{"compound": "LaPd4Pt", "space_group": "Cmmm, orthorhombic", "method": "r2SCAN+rVV10", "DOS near EF (about ±0.4 eV) [states/eV per atom]": 0.675}
{"compound": "CsCl-type CaPd", "system": "neutral boron interstitial defect, 32 atoms per supercell", "method": "r2SCAN+rVV10", "DOS near EF (about ±0.4 eV) [states/eV per atom]": 0.380}